First-principles data

Crystal	Symmetry	Method	Remark	Result
Ga(NO2)(NO3)4	C2	r2SCAN+rVV10	-	shear elastic modulus 8.7 GPa; E-modulus 22.8 GPa; Poisson's ratio (μ) 0.31; theoretical density 2.49 g/cm3; bulk modulus (K) 20.0 GPa; universal anisotropy factor AU 0.39
Y7Al	Fm-3m	r2SCAN	-	mean Bader charge on aluminum atoms -2.26 e
SrCaSbF2	I4mm	r2SCAN	-	optical absorption per unit volume of a small spherical particle in water between 400 and 700 nm 38 μm²/μm³; optical absorption per unit volume of a small spherical particle in water between 700 and 1350 nm 2.8 μm²/μm³
K2Ac2Hf3O10	I4/mmm	r2SCAN	-	mean Bader charge on potassium atoms 0.84 e; mean Bader charge on actinium atoms 2.29 e; mean Bader charge on hafnium atoms 2.64 e; mean Bader charge on oxygen atoms -1.42 e
V-Co-Ni compound V3CoNi2	P4/mmm	r2SCAN	-	n(V 3d) per atom summed over filled states 4.0; DOS-weighted average of E − EF over occupied V 3d states -1.95 eV; n(Co 3d) per atom summed over filled states 7.8; DOS-weighted average of E − EF over occupied Co 3d states -2.26 eV; n(Ni 3d) per atom summed over filled states 8.8; DOS-weighted average of E − EF over occupied Ni 3d states -2.47 eV
lanthanum magnesium platinum oxide La2MgPtO6	R-3	r2SCAN	-	n(La 5d) per atom summed over filled states 1.2; centre of gravity of the occupied La 5d states with respect to the top of the valence band -3.33 eV; n(La 4f) per atom summed over filled states 0.2; centre of gravity of the occupied La 4f states with respect to the top of the valence band -2.44 eV; n(Pt 5d) per atom summed over filled states 7.6; centre of gravity of the occupied Pt 5d states with respect to the top of the valence band -3.77 eV
C17H13F4NO	P-1	r2SCAN+rVV10	-	hole effective mass along the a axis 3.6 mₑ
strontium magnesium tin nitride SrMg3SnN4	I41/a	r2SCAN + SOC	-	spin splitting of the valence band 0.00 meV; valence-band linear Rashba/Dresselhaus spin-splitting coefficient 0.00 eV Å; magnitude of the conduction-band spin splitting 0.00 meV; conduction-band spin-splitting coefficient α 0.00 eV Å
Pt-Cu-Al compound PtCu2Al6	Immm	r2SCAN	-	reflection dip wavelength λ_dip 510 nm; minimum reflectance of the dip 26 %
MnCo5Zn2	I4/mmm	r2SCAN	-	ρλ along the worst axis 36.0 ×10⁻¹⁶ Ω m²
Nb-Mo-Al compound Nb6Mo5Al	Immm	r2SCAN	-	second-order elastic constant C44 69.1 GPa; second-order elastic constant C55 94.5 GPa; second-order elastic constant C66 68.0 GPa
La10Os2Br15	P-1	r2SCAN+rVV10	-	mean Bader charge on lanthanum atoms 1.60 e; mean Bader charge on osmium atoms -2.43 e; mean Bader charge on bromine atoms -0.74 e
tin tantalum vanadium oxide SnTaV2O8	Cmmm	r2SCAN+U	-	total solar absorptance of an opaque surface 82 %; light transmittance τv of a 10 nm layer 84 %; bandwidth of hyperbolic dispersion 0.24 eV; interband ε2 averaged over 800–2500 nm 0.81
Ti-Fe-Ru-Ga compound TiFeRuGa	I-4m2	r2SCAN	-	net magnetic moment μ 0.00 μB per atom
Zr-Pd-Sn compound ZrPdSn	Pnma	r2SCAN	-	n(Sn 5p) per atom summed over filled states 3.0; DOS-weighted average of E − EF over occupied Sn 5p states -3.01 eV
sodium vanadium fluoride NaVF3	Pnma	r2SCAN+U	-	second-order elastic constant C44 20.1 GPa; second-order elastic constant C55 47.5 GPa; second-order elastic constant C66 27.9 GPa
thallium bismuth nickel chloride TlBiNiCl6	P312	r2SCAN+U+rVV10	-	mh* (ab plane) 2.5 mₑ; c-axis hole effective mass 2.5 mₑ
TiV3(PO4)6	R3	r2SCAN+U	-	net magnetic moment μ 0.03 μB per atom
sodium hexanitroiridate(III)	R-3m	r2SCAN	-	first-neighbor distance r(N–O) 1.23 angstrom; first-neighbor distance r(Ir–N) 2.07 angstrom; first-neighbor distance r(Na–O) 2.32 angstrom
C14H30N2O14	P-1	r2SCAN+rVV10	-	shear elastic modulus 7.7 GPa; E-modulus 20.7 GPa; Poisson's ratio (μ) 0.34; theoretical density 1.59 g/cm3; bulk modulus (K) 18.2 GPa; universal anisotropy factor AU 3.6
Ta3Zn2N	P4132	r2SCAN	metallic, and in good metals electrons carry most of the heat	K/G 1.68; longitudinal sound velocity 5.44 km/s; transverse wave speed cT 3.13 km/s; average sound speed v_avg 3.48 km/s; Debye temperature θD 430 K; minimum lattice thermal conductivity 1.1 W/(m K)
iron rhodium germanide FeRh4Ge2	R-3m	r2SCAN	-	E_form -0.46 eV/atom
TaW2	P-3m1	r2SCAN	-	ρλ along the worst axis 9.63 ×10⁻¹⁶ Ω m²
Nb-Mo-Zn compound Nb6MoZn	I4/mmm	r2SCAN	-	ε2 at 0.5 eV excluding the intraband (Drude) term 119; ε2 at 0.75 eV excluding the intraband (Drude) term 70; ε2 at 1 eV excluding the intraband (Drude) term 55; ε2 at 1.25 eV excluding the intraband (Drude) term 46; ε2 at 1.5 eV excluding the intraband (Drude) term 39; ε2 at 2 eV excluding the intraband (Drude) term 30